Relaxed structures from a DFT study of these cases:
- a single Co adatom on Si(111), with one CH3 on each top Si atom
- a 2-atom Co cluster on Si(111), with one CH3 on each top Si atom
- a 3-atom Co cluster on Si(111), with one CH3 on each top Si atom
- a 4-atom Co cluster on Si(111), with one CH3 on each top Si atom
- a 5-atom Co cluster on Si(111), with one CH3 on each top Si atom
- a 6-atom Co cluster on Si(111), with one CH3 on each top Si atom

They can include metastable forms and reference structures, such as a clean host or a free molecule. Learned potentials proposed many of the starting structures, and made any amorphous part.

A slab (C9Co6H36Si54, net moment 5 μB), relaxed in r2SCAN+rVV10 with the first 27 atoms held:
105
Lattice="11.531 0 0 -5.7655 9.9861 0 0 0 29.4" pbc="T T F"
H 1.919 1.111 2
H 5.762 1.111 2
H 9.606 1.111 2
H -0.003 4.44 2
H 3.841 4.44 2
H 7.684 4.44 2
H -1.925 7.769 2
H 1.919 7.769 2
H 5.762 7.769 2
Si 1.919 1.111 3.496
Si 5.762 1.111 3.496
Si 9.606 1.111 3.496
Si -0.003 4.44 3.496
Si 3.841 4.44 3.496
Si 7.684 4.44 3.496
Si -1.925 7.769 3.496
Si 1.919 7.769 3.496
Si 5.762 7.769 3.496
Si 3.841 0.002 4.28
Si 7.684 0.002 4.28
Si 11.528 0.002 4.28
Si 1.919 3.33 4.28
Si 5.762 3.33 4.28
Si 9.606 3.33 4.28
Si -0.003 6.659 4.28
Si 3.841 6.659 4.28
Si 7.684 6.659 4.28
Si 5.862 3.224 6.604
Si 9.594 3.308 6.622
Si 1.851 3.448 6.551
Si -3.774 6.555 6.641
Si 3.918 6.65 6.625
Si 5.722 9.946 6.608
Si 3.835 0.029 6.687
Si 0.02 6.703 6.65
Si 1.867 9.94 6.654
Si 0.011 2.209 7.303
Si 5.814 5.505 7.449
Si 1.969 5.617 7.407
Si -3.931 8.759 7.394
Si 3.818 8.846 7.436
Si 7.786 2.117 7.531
Si 3.652 2.374 7.495
Si -1.826 5.498 7.463
Si -0.021 8.837 7.654
Co 5.608 1.195 7.773
Co 2.417 0.711 8.423
Co 5.162 3.592 8.73
Si 0.435 1.986 9.578
Co 2.543 3.017 9.617
Si 2.218 5.356 9.744
Si -3.389 8.577 9.718
Co -1.39 9.645 9.737
Si -1.599 5.33 9.806
Si 6.13 5.441 9.818
Si 4.172 8.726 9.764
Si 4.456 1.833 9.85
Si 8.064 1.966 9.893
Co -5.278 9.761 9.863
Si 0.52 8.498 9.956
Si 0.365 4.167 10.552
Si 8.015 4.226 10.618
Si 2.411 0.843 10.748
Si 10.083 0.906 10.664
Si 4.169 4.235 10.661
Si 2.449 7.464 10.723
Si 6.146 7.627 10.697
Si -1.486 7.494 10.751
Si 6.289 0.702 10.875
C 0.365 4.173 12.452
C 8.015 4.229 12.523
C 2.384 0.886 12.645
C 10.014 0.95 12.566
C 4.283 4.19 12.551
C -1.609 7.444 12.645
C 2.405 7.447 12.615
C 6.084 7.496 12.591
C 6.282 0.742 12.778
H 0.98 3.358 12.838
H 0.776 5.112 12.827
H 8.985 0.94 12.931
H 4.834 3.297 12.859
H 8.688 3.453 12.895
H 7.018 4.019 12.915
H -0.644 4.064 12.851
H 8.345 5.186 12.926
H 6.589 6.597 12.949
H 10.538 0.085 12.975
H 1.377 1.114 13.001
H 3.076 1.632 13.04
H -1.031 1.847 12.953
H 3.28 4.124 12.976
H 4.785 5.064 12.966
H -1.119 6.555 13.047
H 2.978 6.61 13.018
H -2.649 7.434 12.977
H 1.375 7.355 12.964
H 5.055 7.469 12.951
H 2.821 8.374 13.014
H 6.568 8.37 13.032
H -3.1 9.892 13.035
H 5.256 0.643 13.138
H -1.129 8.327 13.072
H 6.686 1.684 13.153
H 1.102 9.913 13.208

A slab (C9Co6H36Si54, net moment 5 μB), relaxed in r2SCAN+rVV10 with the first 27 atoms held:
105
Lattice="11.531 0 0 -5.7655 9.9861 0 0 0 29.4" pbc="T T F"
H 1.919 1.111 2
H 5.762 1.111 2
H 9.606 1.111 2
H -0.003 4.44 2
H 3.841 4.44 2
H 7.684 4.44 2
H -1.925 7.769 2
H 1.919 7.769 2
H 5.762 7.769 2
Si 1.919 1.111 3.496
Si 5.762 1.111 3.496
Si 9.606 1.111 3.496
Si -0.003 4.44 3.496
Si 3.841 4.44 3.496
Si 7.684 4.44 3.496
Si -1.925 7.769 3.496
Si 1.919 7.769 3.496
Si 5.762 7.769 3.496
Si 3.841 0.002 4.28
Si 7.684 0.002 4.28
Si 11.528 0.002 4.28
Si 1.919 3.33 4.28
Si 5.762 3.33 4.28
Si 9.606 3.33 4.28
Si -0.003 6.659 4.28
Si 3.841 6.659 4.28
Si 7.684 6.659 4.28
Si -3.73 6.748 6.524
Si -0.013 0.049 6.554
Si 3.84 0.048 6.64
Si 9.517 3.28 6.582
Si 1.87 3.345 6.688
Si 5.666 3.359 6.679
Si 0.002 6.581 6.652
Si 3.792 6.644 6.67
Si 1.851 9.847 6.709
Si -3.862 8.933 7.31
Si 7.596 2.12 7.357
Si -0.097 2.219 7.394
Si -1.954 5.491 7.359
Si 6.048 5.644 7.509
Si -0.144 8.761 7.499
Si 3.912 9.009 7.55
Si 3.758 2.221 7.575
Si 1.904 5.529 7.59
Co 4.819 7.185 8.592
Co 6.991 3.886 8.699
Si -4.665 8.395 9.451
Si -0.697 1.752 9.643
Si -2.699 5.148 9.568
Si 4.806 5.059 9.687
Si 7.032 1.867 9.798
Si -0.739 8.477 9.801
Co 4.805 9.411 9.812
Si 2.958 1.744 9.873
Co 4.92 2.842 9.865
Si 1.013 4.992 9.922
Co 2.869 6.084 9.853
Co 6.733 6.143 9.885
Si 2.974 8.281 9.889
Si -2.807 7.341 10.542
Si 1.003 0.497 10.642
Si -0.958 3.89 10.596
Si 8.849 0.644 10.711
Si 5.004 0.679 10.704
Si 1.016 7.238 10.824
Si 3.007 3.923 10.881
Si 6.594 4.076 10.947
Si 4.955 7.248 10.95
C -2.671 7.386 12.439
C 1.179 0.592 12.528
C -0.881 3.934 12.492
C 5.059 0.615 12.603
C 8.788 0.717 12.607
C 1.024 7.313 12.723
H 1.671 1.515 12.838
C 2.997 3.916 12.778
C 6.947 3.949 12.799
H -0.493 4.894 12.839
H -2.131 6.505 12.79
C 4.887 7.258 12.846
H -2.15 8.271 12.807
H -0.229 3.143 12.866
H -1.873 3.798 12.923
H -3.671 7.357 12.876
H -4.006 9.736 12.908
H 4.041 0.529 12.992
H 0.187 0.555 12.983
H 7.764 0.733 12.983
H 5.484 1.537 13.005
H 9.298 1.607 12.981
H -0.132 9.755 12.982
H 3.532 9.83 13.017
H 7.422 3.011 13.085
H 7.561 4.787 13.131
H 1.57 6.454 13.118
H 0.015 7.306 13.138
H 1.525 8.217 13.075
H 3.492 3.026 13.173
H 1.979 3.948 13.173
H 3.523 4.796 13.155
H 3.873 7.426 13.212
H 5.523 8.067 13.217
H 5.984 4.01 13.315
H 5.263 6.319 13.255

A slab (C9Co6H36Si54, net moment 4.5 μB), relaxed in r2SCAN+rVV10 with the first 27 atoms held:
105
Lattice="11.531 0 0 -5.7655 9.9861 0 0 0 29.4" pbc="T T F"
H 1.919 1.111 2
H 5.762 1.111 2
H 9.606 1.111 2
H -0.003 4.44 2
H 3.841 4.44 2
H 7.684 4.44 2
H -1.925 7.769 2
H 1.919 7.769 2
H 5.762 7.769 2
Si 1.919 1.111 3.496
Si 5.762 1.111 3.496
Si 9.606 1.111 3.496
Si -0.003 4.44 3.496
Si 3.841 4.44 3.496
Si 7.684 4.44 3.496
Si -1.925 7.769 3.496
Si 1.919 7.769 3.496
Si 5.762 7.769 3.496
Si 3.841 0.002 4.28
Si 7.684 0.002 4.28
Si 11.528 0.002 4.28
Si 1.919 3.33 4.28
Si 5.762 3.33 4.28
Si 9.606 3.33 4.28
Si -0.003 6.659 4.28
Si 3.841 6.659 4.28
Si 7.684 6.659 4.28
Si 5.762 9.865 6.531
Si 7.671 0.119 6.616
Si -1.841 3.339 6.644
Si 1.896 3.385 6.627
Si -3.796 6.616 6.639
Si 3.793 6.697 6.65
Si -1.894 9.952 6.56
Si 5.686 3.418 6.693
Si 0.026 6.666 6.697
Si -3.808 8.852 7.32
Si 7.685 2.377 7.437
Si 0.031 8.942 7.424
Si 3.786 8.94 7.391
Si 5.741 5.691 7.495
Si 3.893 2.078 7.555
Si -0.203 1.868 7.682
Si -1.893 5.624 7.683
Si 1.94 5.635 7.68
Co 0.063 4.223 7.76
Co 1.856 2.271 8.586
Si -3.878 9.865 9.448
Si 3.932 9.719 9.632
Si 7.725 2.958 9.738
Co -1.901 4.401 9.716
Si -0.069 9.745 9.664
Co 3.8 1.132 9.81
Si 0.009 3.297 9.849
Co 1.86 4.507 9.821
Si 5.792 6.354 9.8
Co -0.022 1.087 9.865
Si 3.718 3.301 9.878
Si -1.945 6.647 9.923
Si 1.882 6.699 9.939
Si 5.853 8.698 10.561
Si 5.716 2.06 10.682
Si 7.718 5.313 10.71
Si -1.996 8.928 10.699
Si 1.926 8.945 10.659
Si 9.662 2.11 10.772
Si 3.81 5.512 10.819
Si -0.056 5.505 10.895
Si 1.866 2.066 10.961
C 5.845 8.591 12.461
C 5.826 2.068 12.575
C 7.628 5.264 12.61
C -2.006 8.767 12.587
C 1.939 8.906 12.554
C 9.572 2.099 12.669
C 3.875 5.457 12.715
C -0.045 5.516 12.794
H 6.365 7.71 12.84
H 4.815 8.562 12.823
H 6.339 1.176 12.938
C 1.899 2.146 12.856
H -1.446 7.886 12.905
H 2.56 8.08 12.905
H 0.928 8.761 12.94
H -5.218 9.484 12.88
H 4.818 2.066 12.994
H 6.362 2.939 12.952
H 8.215 4.438 13.011
H 6.605 5.179 12.979
H -3.48 6.19 13.008
H -3.025 8.676 12.967
H -1.55 9.652 13.036
H 2.341 9.83 12.971
H 10.038 1.189 13.054
H 8.553 2.159 13.053
H -1.397 2.951 13.061
H 4.403 4.568 13.065
H 2.86 5.426 13.116
H 4.384 6.331 13.126
H 2.285 1.201 13.248
H 2.546 2.951 13.21
H 0.486 4.641 13.177
H -1.061 5.5 13.192
H 0.459 6.404 13.183
H 0.895 2.296 13.256

A slab (C9Co6H36Si54, net moment 3.5 μB), relaxed in r2SCAN+rVV10 with the first 27 atoms held:
105
Lattice="11.531 0 0 -5.7655 9.9861 0 0 0 29.4" pbc="T T F"
H 1.919 1.111 2
H 5.762 1.111 2
H 9.606 1.111 2
H -0.003 4.44 2
H 3.841 4.44 2
H 7.684 4.44 2
H -1.925 7.769 2
H 1.919 7.769 2
H 5.762 7.769 2
Si 1.919 1.111 3.496
Si 5.762 1.111 3.496
Si 9.606 1.111 3.496
Si -0.003 4.44 3.496
Si 3.841 4.44 3.496
Si 7.684 4.44 3.496
Si -1.925 7.769 3.496
Si 1.919 7.769 3.496
Si 5.762 7.769 3.496
Si 3.841 0.002 4.28
Si 7.684 0.002 4.28
Si 11.528 0.002 4.28
Si 1.919 3.33 4.28
Si 5.762 3.33 4.28
Si 9.606 3.33 4.28
Si -0.003 6.659 4.28
Si 3.841 6.659 4.28
Si 7.684 6.659 4.28
Si 11.415 0.052 6.53
Si 2.018 3.275 6.614
Si 3.787 6.648 6.56
Si -3.777 6.676 6.625
Si -1.975 9.912 6.641
Si 1.851 9.971 6.642
Si -1.875 3.36 6.654
Si 5.872 3.354 6.696
Si -0.015 6.642 6.693
Si 3.792 8.854 7.326
Si 3.972 2.139 7.437
Si 0.07 2.229 7.392
Si 1.949 5.485 7.419
Si 7.815 2.172 7.504
Si 5.609 5.577 7.554
Si -1.845 5.497 7.707
Co -2.119 7.833 7.739
Si 0.054 8.812 7.705
Si -4.049 9.23 7.685
Co 6.8 7.237 8.58
Si 4.736 8.4 9.444
Si 0.686 1.71 9.631
Si 4.452 1.797 9.733
Si 2.696 5.172 9.66
Co -0.983 9.434 9.731
Si 8.373 1.785 9.807
Co -2.797 6.126 9.838
Co 4.842 6.105 9.814
Si -2.898 8.327 9.831
Si -0.909 5.006 9.943
Si 6.767 5.113 9.883
Si 0.981 8.334 9.929
Co -4.796 9.452 9.871
Si 10.381 0.564 10.564
Si 6.521 0.625 10.725
Si 1.014 3.832 10.655
Si 4.667 3.986 10.674
Si 2.985 7.248 10.704
Si 2.774 0.541 10.79
Si 8.623 3.928 10.823
Si -0.96 7.277 10.901
Si 6.636 7.324 10.955
C 10.283 0.611 12.462
C 0.979 3.839 12.549
C 6.53 0.746 12.62
C 4.621 3.905 12.567
C 2.85 7.333 12.597
C 2.825 0.62 12.683
C 8.561 3.899 12.721
H 9.841 1.541 12.822
C -0.936 7.254 12.8
H 3.921 9.77 12.847
H -0.242 0.522 12.877
H 0.301 3.066 12.917
H 5.647 3.925 12.945
H 0.628 4.806 12.914
C 6.693 7.254 12.852
H 2.297 8.213 12.928
H 7.554 0.71 12.997
H 6.077 1.672 12.976
H 4.132 3.012 12.956
H 1.969 3.657 12.967
H 4.116 4.789 12.96
H 2.33 6.446 12.965
H 3.844 7.352 13.046
H 3.826 0.805 13.072
H 2.16 1.403 13.054
H 7.938 3.088 13.101
H -1.967 3.778 13.136
H 8.163 4.845 13.092
H -3.302 9.657 13.087
H 0.21 9.897 13.053
H -1.401 6.342 13.181
H 6.283 6.313 13.224
H 0.082 7.307 13.191
H -3.809 7.351 13.206
H -1.488 8.107 13.2
H 6.111 8.079 13.27

A slab (C9Co6H36Si54, net moment 4 μB), relaxed in r2SCAN+rVV10 with the first 27 atoms held:
105
Lattice="11.531 0 0 -5.7655 9.9861 0 0 0 29.4" pbc="T T F"
H 1.919 1.111 2
H 5.762 1.111 2
H 9.606 1.111 2
H -0.003 4.44 2
H 3.841 4.44 2
H 7.684 4.44 2
H -1.925 7.769 2
H 1.919 7.769 2
H 5.762 7.769 2
Si 1.919 1.111 3.496
Si 5.762 1.111 3.496
Si 9.606 1.111 3.496
Si -0.003 4.44 3.496
Si 3.841 4.44 3.496
Si 7.684 4.44 3.496
Si -1.925 7.769 3.496
Si 1.919 7.769 3.496
Si 5.762 7.769 3.496
Si 3.841 0.002 4.28
Si 7.684 0.002 4.28
Si 11.528 0.002 4.28
Si 1.919 3.33 4.28
Si 5.762 3.33 4.28
Si 9.606 3.33 4.28
Si -0.003 6.659 4.28
Si 3.841 6.659 4.28
Si 7.684 6.659 4.28
Si 11.409 0.064 6.529
Si 2.014 3.282 6.613
Si -3.789 6.667 6.627
Si 3.783 6.652 6.561
Si -1.975 9.916 6.642
Si 1.843 9.97 6.641
Si -1.881 3.357 6.651
Si 5.865 3.357 6.695
Si -0.024 6.636 6.697
Si 3.787 8.861 7.32
Si 3.964 2.144 7.434
Si 0.065 2.238 7.39
Si 1.945 5.489 7.421
Si 7.805 2.173 7.499
Si 5.604 5.58 7.555
Si -1.872 5.499 7.687
Co -2.14 7.833 7.748
Si 0.04 8.813 7.7
Si -4.059 9.24 7.684
Co 6.788 7.249 8.581
Si 4.71 8.416 9.444
Si 0.674 1.724 9.629
Si 4.438 1.812 9.733
Si 2.684 5.18 9.664
Co -1.009 9.445 9.726
Si 8.35 1.797 9.804
Co -2.807 6.129 9.828
Co 4.825 6.126 9.816
Si -2.921 8.331 9.841
Si -0.925 5.016 9.944
Si 6.748 5.13 9.877
Si 0.958 8.344 9.926
Co -4.818 9.463 9.867
Si 10.36 0.581 10.556
Si 6.5 0.631 10.723
Si 0.997 3.848 10.657
Si 4.648 4.001 10.672
Si 2.962 7.262 10.7
Si 2.755 0.555 10.78
Si 8.602 3.94 10.82
Si -0.978 7.287 10.901
Si 6.6 7.343 10.956
C 10.261 0.629 12.455
C 6.504 0.755 12.618
C 0.948 3.862 12.551
C 4.596 3.915 12.565
C 2.823 7.352 12.592
C 2.785 0.64 12.674
C 8.524 3.919 12.718
H 9.827 1.565 12.81
C -0.967 7.27 12.8
H 3.889 9.795 12.841
H -0.265 0.532 12.872
H 4.107 3.019 12.948
H 0.26 3.098 12.917
H 5.619 3.938 12.95
H 0.603 4.835 12.907
C 6.659 7.275 12.854
H 2.265 8.231 12.92
H 7.528 0.727 12.998
H 2.141 1.446 13.032
H 6.044 1.679 12.972
H 1.933 3.674 12.979
H 4.084 4.797 12.958
H 2.306 6.464 12.962
H 3.816 7.377 13.045
H 3.788 0.796 13.074
H 7.897 3.11 13.095
H -2.008 3.801 13.144
H 8.122 4.867 13.079
H -3.377 9.692 13.078
H 0.189 9.904 13.05
H 6.238 6.339 13.225
H -1.448 6.367 13.181
H 0.048 7.312 13.2
H -3.845 7.366 13.211
H -1.512 8.133 13.19
H 6.08 8.105 13.266

A slab (C9Co6H36Si54, net moment 5 μB), relaxed in r2SCAN+rVV10 with the first 27 atoms held:
105
Lattice="11.531 0 0 -5.7655 9.9861 0 0 0 29.4" pbc="T T F"
H 1.919 1.111 2
H 5.762 1.111 2
H 9.606 1.111 2
H -0.003 4.44 2
H 3.841 4.44 2
H 7.684 4.44 2
H -1.925 7.769 2
H 1.919 7.769 2
H 5.762 7.769 2
Si 1.919 1.111 3.496
Si 5.762 1.111 3.496
Si 9.606 1.111 3.496
Si -0.003 4.44 3.496
Si 3.841 4.44 3.496
Si 7.684 4.44 3.496
Si -1.925 7.769 3.496
Si 1.919 7.769 3.496
Si 5.762 7.769 3.496
Si 3.841 0.002 4.28
Si 7.684 0.002 4.28
Si 11.528 0.002 4.28
Si 1.919 3.33 4.28
Si 5.762 3.33 4.28
Si 9.606 3.33 4.28
Si -0.003 6.659 4.28
Si 3.841 6.659 4.28
Si 7.684 6.659 4.28
Si 11.368 0.032 6.562
Si 7.525 0.066 6.62
Si 1.98 3.297 6.638
Si 3.815 6.694 6.62
Si -3.934 6.833 6.597
Si -1.813 9.916 6.564
Si 5.803 3.349 6.664
Si -1.89 3.394 6.669
Si -0.054 6.662 6.668
Si 3.653 8.914 7.319
Si 0.039 2.218 7.425
Si 1.927 5.524 7.436
Si -3.977 9.075 7.426
Si 3.907 2.184 7.454
Si 7.746 2.252 7.479
Si 5.77 5.504 7.628
Co -2.073 7.873 7.556
Si -1.888 5.529 7.729
Co 5.704 7.795 7.733
Si 0.069 8.769 7.679
Co 3.298 0.209 8.695
Co 7.704 6.318 8.781
Co 4.424 6.31 9.534
Si 4.278 8.652 9.539
Co -5.008 9.604 9.479
Si -3.001 8.274 9.728
Si 0.341 1.984 9.762
Si 4.221 2.02 9.833
Si 8.055 1.996 9.824
Si 2.23 5.368 9.769
Si 6.238 5.048 9.935
Si 0.528 8.675 9.997
Si -1.467 5.285 10.051
Si 6.314 7.466 10.425
Si 10.01 0.824 10.529
Si 2.299 0.792 10.626
Si 4.143 4.211 10.642
Si 6.162 0.931 10.701
Si 0.468 4.123 10.71
Si 2.488 7.531 10.661
Si 8.181 4.114 10.859
Si -1.235 7.449 10.998
C 6.382 7.433 12.337
C 10.034 0.755 12.426
C 2.431 0.703 12.512
C 4.142 4.18 12.545
C 6.182 0.987 12.607
C 0.534 4.05 12.603
C 2.539 7.502 12.566
H 5.917 6.535 12.749
H -4.113 7.484 12.683
H 5.857 8.302 12.742
H 11.057 0.619 12.785
H 3.473 0.736 12.835
H 9.646 1.686 12.844
C 8.156 4.102 12.759
H 3.663 9.92 12.81
H 3.67 3.276 12.934
H 5.173 4.203 12.907
H 1.998 6.635 12.949
H 3.566 7.449 12.931
C -1.221 7.457 12.9
H -3.795 9.777 12.893
H 5.606 0.158 13.022
H 7.207 0.893 12.971
H 1.917 1.556 12.961
H 5.766 1.917 12.996
H -0.127 3.262 12.97
H 1.541 3.846 12.967
H 0.202 4.998 13.031
H 3.629 5.048 12.959
H 2.071 8.397 12.979
H 7.842 5.08 13.131
H 7.473 3.351 13.156
H 9.156 3.904 13.152
H -1.846 6.651 13.291
H -0.214 7.33 13.3
H -1.617 8.401 13.281

A slab (C9Co6H36Si54, net moment 3 μB), relaxed in r2SCAN+rVV10 with the first 27 atoms held:
105
Lattice="11.531 0 0 -5.7655 9.9861 0 0 0 29.4" pbc="T T F"
H 1.919 1.111 2
H 5.762 1.111 2
H 9.606 1.111 2
H -0.003 4.44 2
H 3.841 4.44 2
H 7.684 4.44 2
H -1.925 7.769 2
H 1.919 7.769 2
H 5.762 7.769 2
Si 1.919 1.111 3.496
Si 5.762 1.111 3.496
Si 9.606 1.111 3.496
Si -0.003 4.44 3.496
Si 3.841 4.44 3.496
Si 7.684 4.44 3.496
Si -1.925 7.769 3.496
Si 1.919 7.769 3.496
Si 5.762 7.769 3.496
Si 3.841 0.002 4.28
Si 7.684 0.002 4.28
Si 11.528 0.002 4.28
Si 1.919 3.33 4.28
Si 5.762 3.33 4.28
Si 9.606 3.33 4.28
Si -0.003 6.659 4.28
Si 3.841 6.659 4.28
Si 7.684 6.659 4.28
Si -1.901 9.891 6.543
Si 5.737 9.889 6.544
Si 7.682 0.137 6.642
Si 1.919 3.45 6.589
Si -1.832 3.391 6.67
Si 5.667 3.393 6.669
Si 0.04 6.642 6.653
Si 3.798 6.64 6.653
Si 7.685 6.593 6.669
Si -3.847 8.856 7.346
Si 0.051 8.923 7.431
Si 3.783 8.922 7.428
Si 7.682 2.432 7.516
Si -0.118 1.944 7.662
Si 3.954 1.948 7.66
Co 0.089 4.282 7.688
Co 3.748 4.289 7.687
Si -1.85 5.696 7.674
Si 5.689 5.698 7.676
Si 1.917 5.728 7.856
Co 1.918 2.399 8.57
Si -3.846 9.954 9.455
Si -0.112 9.731 9.679
Si 3.951 9.726 9.677
Co 0.009 1.164 9.832
Co 3.826 1.163 9.828
Si -0.047 3.41 9.816
Si 3.882 3.412 9.814
Si 7.679 2.963 9.857
Co 1.919 4.514 9.856
Si -1.938 6.456 9.932
Si 5.781 6.458 9.933
Si 1.92 6.78 10.014
Si 5.874 8.806 10.65
Si 7.687 5.256 10.668
Si -2.025 8.804 10.653
Si 1.918 9.013 10.714
Si 5.682 2.044 10.779
Si 9.669 2.024 10.77
Si 1.917 2.162 10.901
Si 0.051 5.576 10.949
Si 3.786 5.587 10.946
C 7.688 5.208 12.574
C -2.021 8.733 12.552
C 5.85 8.739 12.554
C 1.918 8.996 12.608
C 5.766 2.056 12.675
C 9.592 2.05 12.668
C 1.923 2.237 12.797
C -0.006 5.565 12.848
C 3.851 5.573 12.841
H -3.514 6.181 12.948
H 6.342 7.843 12.938
H -1.453 7.872 12.91
H -3.036 8.649 12.943
H 4.818 8.738 12.912
H -1.411 2.941 13.02
H 8.367 4.452 12.971
H 6.69 5.018 12.97
H 2.562 8.187 12.959
H 0.908 8.811 12.978
H -5.185 9.616 12.972
H -1.575 9.64 12.963
H 2.28 9.929 13.038
H 6.193 1.127 13.055
H 10.107 1.182 13.084
H 4.756 2.143 13.08
H 8.575 2.085 13.061
H 6.369 2.881 13.056
H 2.298 1.292 13.196
H 0.914 2.397 13.181
H 2.568 3.042 13.155
H 0.587 4.735 13.233
H 4.38 4.687 13.202
H -1.029 5.454 13.212
H 4.372 6.45 13.23
H 2.843 5.557 13.259
H 0.402 6.488 13.264

A slab (C9Co6H36Si54, net moment 1.5 μB), relaxed in r2SCAN+rVV10 with the first 27 atoms held:
105
Lattice="11.531 0 0 -5.7655 9.9861 0 0 0 29.4" pbc="T T F"
H 1.919 1.111 2
H 5.762 1.111 2
H 9.606 1.111 2
H -0.003 4.44 2
H 3.841 4.44 2
H 7.684 4.44 2
H -1.925 7.769 2
H 1.919 7.769 2
H 5.762 7.769 2
Si 1.919 1.111 3.496
Si 5.762 1.111 3.496
Si 9.606 1.111 3.496
Si -0.003 4.44 3.496
Si 3.841 4.44 3.496
Si 7.684 4.44 3.496
Si -1.925 7.769 3.496
Si 1.919 7.769 3.496
Si 5.762 7.769 3.496
Si 3.841 0.002 4.28
Si 7.684 0.002 4.28
Si 11.528 0.002 4.28
Si 1.919 3.33 4.28
Si 5.762 3.33 4.28
Si 9.606 3.33 4.28
Si -0.003 6.659 4.28
Si 3.841 6.659 4.28
Si 7.684 6.659 4.28
Si 1.968 9.941 6.544
Si -0.022 0.131 6.612
Si 5.785 3.536 6.553
Si -1.932 9.965 6.559
Si 1.957 3.395 6.681
Si 9.501 3.357 6.652
Si 3.944 6.533 6.66
Si -0.002 6.613 6.678
Si 7.591 6.656 6.684
Si 0.017 8.904 7.341
Si 3.908 8.832 7.397
Si -3.898 8.991 7.469
Si 7.608 2.125 7.583
Co 3.885 4.328 7.627
Co 7.666 4.418 7.602
Co 9.588 1.067 7.67
Si 3.855 2.051 7.671
Si -0.071 2.522 7.653
Si 1.992 5.731 7.722
Si -2.005 5.777 7.76
Si 5.772 5.6 8.064
Co 5.779 2.97 8.773
Si 0.061 9.95 9.461
Si 9.68 0.059 9.708
Co 7.684 1.337 9.734
Si -3.71 9.89 9.692
Co 3.989 1.31 9.825
Si 3.83 3.66 9.833
Si 7.801 3.696 9.767
Si 0.042 3.218 9.928
Si 1.944 6.645 9.944
Si -1.853 6.656 9.978
Si 5.793 6.702 10.176
Si 1.941 8.983 10.588
Si 2.051 2.2 10.723
Si -1.783 8.984 10.694
Si 5.826 9.012 10.682
Si 9.571 2.255 10.788
Si 0.053 5.493 10.762
Si 5.87 2.104 10.861
Si 3.837 5.696 11.04
Si 7.757 5.697 11.029
C 1.919 8.948 12.49
C 1.981 2.166 12.623
C -1.758 8.939 12.591
C 5.791 9.089 12.581
C 9.561 2.302 12.691
C 5.861 2.461 12.714
C 0.043 5.434 12.666
H 11.184 0.06 12.947
H 5.221 3.317 12.94
C 3.751 5.666 12.939
C 7.803 5.694 12.928
H 1.411 8.059 12.869
H 2.94 8.944 12.876
H 1.419 9.834 12.887
H 1.519 1.249 12.989
H 2.988 2.225 13.041
H 1.396 3.006 13.005
H -0.631 4.664 13.042
H -2.298 8.067 12.964
H 5.143 8.3 12.971
H -4.739 8.929 12.987
H -0.734 8.882 12.963
H -2.221 9.837 13.003
H 9.005 1.454 13.094
H -0.956 2.273 13.094
H 6.861 2.646 13.105
H 9.084 3.216 13.052
H 1.038 5.239 13.066
H -0.294 6.396 13.06
H 5.443 1.592 13.231
H 3.175 4.812 13.299
H 7.125 4.935 13.325
H -2.729 5.498 13.318
H 3.293 6.574 13.334
H 7.473 6.661 13.315
H 4.759 5.592 13.354

A slab (C9Co6H36Si54, net moment 2.5 μB), relaxed in r2SCAN+rVV10 with the first 27 atoms held:
105
Lattice="11.531 0 0 -5.7655 9.9861 0 0 0 29.4" pbc="T T F"
H 1.919 1.111 2
H 5.762 1.111 2
H 9.606 1.111 2
H -0.003 4.44 2
H 3.841 4.44 2
H 7.684 4.44 2
H -1.925 7.769 2
H 1.919 7.769 2
H 5.762 7.769 2
Si 1.919 1.111 3.496
Si 5.762 1.111 3.496
Si 9.606 1.111 3.496
Si -0.003 4.44 3.496
Si 3.841 4.44 3.496
Si 7.684 4.44 3.496
Si -1.925 7.769 3.496
Si 1.919 7.769 3.496
Si 5.762 7.769 3.496
Si 3.841 0.002 4.28
Si 7.684 0.002 4.28
Si 11.528 0.002 4.28
Si 1.919 3.33 4.28
Si 5.762 3.33 4.28
Si 9.606 3.33 4.28
Si -0.003 6.659 4.28
Si 3.841 6.659 4.28
Si 7.684 6.659 4.28
Si 2.078 3.426 6.546
Si -0.007 0.14 6.64
Si 5.782 3.494 6.568
Si -1.936 9.94 6.562
Si 1.931 9.94 6.56
Si -1.959 3.425 6.674
Si 0.024 6.584 6.692
Si 3.915 6.582 6.7
Si 7.576 6.628 6.682
Si 0.001 8.869 7.354
Si 3.882 8.928 7.444
Si 0.03 2.431 7.49
Si -3.899 8.956 7.458
Si 3.88 2.04 7.643
Si 7.706 2.045 7.649
Co 7.672 4.348 7.62
Co 3.917 4.376 7.598
Si -2.004 5.757 7.722
Si 1.975 5.668 7.854
Si 5.793 5.576 8.073
Co 1.977 3.164 8.704
Co 5.799 2.927 8.762
Si -0.026 9.908 9.496
Si -3.801 9.788 9.712
Si 3.729 9.81 9.672
Co 3.844 1.314 9.798
Co 7.569 1.268 9.801
Si 7.745 3.598 9.821
Si 3.892 3.671 9.847
Si -0.027 3.172 9.881
Si -1.903 6.587 9.973
Si 1.863 6.588 10.054
Si 5.763 6.645 10.202
Si 9.541 2.109 10.646
Si -1.872 8.921 10.67
Si 1.795 8.931 10.701
Si 5.728 8.955 10.693
Si 1.949 2.084 10.752
Si -0.049 5.419 10.82
Si 5.717 2.082 10.888
Si 7.725 5.629 11.046
Si 3.809 5.669 11.092
C 9.615 2.155 12.547
C 1.924 2.288 12.638
C -1.831 8.925 12.567
C 1.827 8.905 12.604
C 5.754 9.059 12.589
C 5.756 2.486 12.735
C -0.081 5.404 12.727
H -0.899 2.183 12.939
H 9.093 3.052 12.891
H 1.347 3.159 12.949
C 7.779 5.634 12.944
H -0.806 8.927 12.939
H 11.171 0.038 12.956
H 9.094 1.294 12.971
H 2.939 2.367 13.031
H 5.16 3.368 12.975
C 3.744 5.653 12.991
H -2.331 8.039 12.965
H 1.314 8.027 13.003
H 5.116 8.282 13.016
H -4.761 8.898 12.956
H 2.861 8.88 12.955
H -2.335 9.812 12.953
H 1.358 9.801 13.013
H 1.459 1.407 13.087
H 6.776 2.631 13.092
H -0.701 4.601 13.127
H 0.925 5.289 13.133
H -0.479 6.353 13.091
H 5.322 1.638 13.275
H 7.061 4.913 13.34
H -2.766 5.385 13.335
H 7.5 6.618 13.326
H 3.143 4.824 13.366
H 4.749 5.563 13.409
H 3.31 6.581 13.368
